Computed values

Formula	Symmetry	Case	Method	Remark	Result
SiH3SiH2 on Cu(111)	-	-	rev-vdW-DF2	-	net Bader charge on the adsorbate 0.07 e; work function change on adsorption (one adsorbate per 0.9 nm²) -0.31 eV; highest harmonic wavenumber of the adsorbate 2115 cm-1
S2⁺ + S + 2e⁻ channel in electron ionization of gaseous S3	-	parent molecule: trisulfur	ωB97M-V//ωB97X-D3(BJ)	not checked against measurements	thermochemical threshold energy at 0 K 11.85 eV
Rh	Fm-3m	iodine hopping between interstitial positions, via a kick-out step in which I replaces a lattice Rh atom	r²SCAN+rVV10 + harmonic transition-state theory on rescaled r²SCAN geometries and vibrations	not checked against measurements; the small cell strains the interstitial, raising its energy; the small cell strains the saddle, raising its energy; one saddle of the network is mostly a move of host atoms, with an assumed prefactor; the barrier differs much at the rougher settings that chose the path; most of the impurity would be trapped at vacancies, so a measured diffusivity would be lower	log10 of the diffusivity in m²/s (100 °C) -17.5; log10 of the diffusivity in m²/s (400 °C) -12.6; log10 of the diffusivity in m²/s (800 °C) -10.4; activation energy of diffusion (Arrhenius slope at 400 °C) 0.81 eV; log10 of the diffusion prefactor D0 in m²/s (400 °C) -6.5
interstitial vanadium inside the layer in free-standing monolayer 2H-WS2	-	-	rev-vdW-DF2	the same atoms are lower as another defect; such values missed their lab check	transition level above valence band (+1/0) 0.07 eV; transition level below conduction band (+1/0) 1.79 eV; transition level relative to the vacuum level (+1/0) -5.86 eV; transition level above valence band (0/-1) 1.06 eV; transition level below conduction band (0/-1) 0.81 eV; transition level relative to the vacuum level (0/-1) -4.87 eV
amorphous InGaZnO4 of low density (4.75 g/cm³)	-	O atom (bonded to 2 In, 1 Ga and 1 Zn; 3.06 Å from the defect) at interstitial H (charge -1; as a hydroxyl; nearest metals Ga at 2.4 Å, In at 2.5 Å, In at 2.6 Å, In at 2.8 Å and Ga at 3.0 Å)	DFT-r2SCAN	such values missed their lab check; a learned potential made the glass; it may ionize in a larger cell; metals trap two of the electrons, and in HSE06 such forms are almost never as stable as charge +1	quadrupole coupling C_Q of ¹⁷O 1.85 MHz; field-gradient asymmetry η 0.82
formation of the SiH2(OH)⁺/OH⁻ ion pair in electron collisions with free SiH2(OH)2 molecules	-	-	CCSD(T)//ωB97X-D3(BJ)	not checked against measurements	thermochemical threshold energy at 0 K 11.13 eV
non-crystalline SiO2 with 4.1 surface OH per nm²	-	reaction O-H* + SiMe3(OMe) → O-SiMe2(OMe)* + CH4 (first ligand exchange), 1.45 nm² simulation cell	transition-state theory on ωB97M-V//r²SCAN+rVV10 with a CCSD(T) cluster correction	r2SCAN+rVV10 missed its lab check on barriers; a higher saddle may lie on the way; one patch of a glass that a learned potential made; the reference surface relaxed to a lower form	log10 of the rate constant of crossing the barrier in s⁻¹ (from the adsorbed state, 100 °C) -15.2; log10 of the rate constant of crossing the barrier in s⁻¹ (from the adsorbed state, 200 °C) -9.5; log10 of the rate constant of crossing the barrier in s⁻¹ (from the adsorbed state, 300 °C) -5.7; log10 of the rate constant of crossing the barrier in s⁻¹ (from the adsorbed state, 400 °C) -3.1
interstitial O at the Σ3 (112)[1-10] symmetric tilt grain boundary in fluorite CoSi2	-	one solute atom per 1.04 nm²	DFT-r2SCAN	not checked against measurements; the fracture surfaces are metastable	Rice-Wang change in the work of separation per solute atom (negative if embrittling) (solute at its most stable site on either fracture surface) -1.42 eV; change in the work of separation per area (solute at its most stable site on either fracture surface) -0.22 J/m²; free-surface segregation energy from an interstitial site in bulk CoSi2 (negative if bound) (solute at its most stable site on either fracture surface) -2.70 eV
ScSn2	I41/amd	r²SCAN geometry	DFT-PBEsol	-	product ρλ of resistivity and mean free path (constant mean free path, along a) 13.3 ×10⁻¹⁶ Ω m²; product ρλ of resistivity and mean free path (constant mean free path, along c) 33.5 ×10⁻¹⁶ Ω m²; product ρλ of resistivity and mean free path (constant mean free path, from the conductivity's mean over directions) 16.6 ×10⁻¹⁶ Ω m²
HfO2/GaN(0001) stack	-	mean line of the regular Ga atoms inside the GaN in a stack	PBEsol on HSE06 geometries	one small model of the interface	standard deviation over atoms of the initial-state Ga 2p shift 0.06 eV
amorphous GaZnO_x (Ga/Zn = 5/1)	-	O atom (bonded to 3 Ga; 3.40 Å from the defect) at interstitial H (charge -1; as H on metal; nearest metals Ga at 1.5 Å, Ga at 2.0 Å, Ga at 3.2 Å, Zn at 3.3 Å and Ga at 3.6 Å)	DFT-r2SCAN	not checked against measurements; a learned potential made the glass; usually not the lowest form at this charge; includes a lasting rearrangement of the glass; without the cell's charged background, about 0.2 eV higher per unit of positive charge; with the core hole its sign may differ	initial-state O 1s binding-energy shift (relative to its element's mean in the defect-free film) -0.41 eV; initial-state O 1s binding-energy shift (relative to the same atom without the defect) -0.62 eV
(1,5-cyclooctadiene)(ethylcyclopentadienyl)iridium adsorbed on hydroxylated α-Al2O3(0001), with 15.3 bridging OH per nm²	-	coverage 0.73 per nm², intact	r²SCAN+rVV10	-	shortest nonbonded distance from adsorbate H to surface O 2.15 Å; largest change in Ir-C bond length on adsorption -0.064 Å; largest change in C-C bond length on adsorption 0.019 Å
bare Ru(0001)	-	(1-ethyl-1,4-cyclohexadiene)(ethylbenzene)ruthenium adsorbed, 1.01 nm² cell	transition-state theory on optB88-vdW//r²SCAN+rVV10	not checked against measurements; crowded by its periodic images; the adsorbed molecule has a nearly broken bond	Arrhenius activation energy of molecular desorption (250 °C) 2.90 eV; log10 of the rate constant of molecular desorption in s⁻¹ (150 °C) -16.0; log10 of the rate constant of molecular desorption in s⁻¹ (250 °C) -9.3; log10 of the rate constant of molecular desorption in s⁻¹ (350 °C) -4.9; log10 of the rate constant of molecular desorption in s⁻¹ (450 °C) -1.7
wurtzite AlN with compensating vacancies on 4.17% of the cation sites and compensating vacancies on 4.17% of the N sites	-	stress-free, Al46N46 cell, uniform polarization reversal through the layered hexagonal structure	DFT-r2SCAN	not checked against measurements	switching barrier 150.0 meV per formula unit; energy of the reversed state relative to the start, with the dopants left in place -0.1 meV per formula unit
an antiparallel bilayer of CdI2-type CaCl2 on InSe in AbbA CbA stacking	-	sites lettered from the bottom, anions in capitals, strained to a common lattice	HSE06-D3(BJ) on r²SCAN+rVV10 geometries	not checked against measurements; sensitive to the layer spacing, which this method didn't relax	energy relative to AbbA BaC stacking 3.50 meV per unit cell
reaction Pt(MeCp)(CH3)* → Pt(MeCp)* + CH3* on Si-terminated PtSi(011) (axes b < a < c)	-	-	harmonic transition-state theory on RPBE//rev-vdW-DF2	-	log10 of the forward rate constant in s⁻¹ (200 °C) 11.1; log10 of the forward rate constant in s⁻¹ (300 °C) 11.5; log10 of the forward rate constant in s⁻¹ (400 °C) 11.7; log10 of the backward rate constant in s⁻¹ (300 °C, per site at unit coverages) 0.7